Calculated properties

Cd$_{4}$SnSe$_{2}$Te$_{3}$ (R$\bar{3}$m) | PET-OMat-S (machine-learned potential) (remark: without LO-TO splitting) | highest Γ-point phonon frequency 134 cm^-1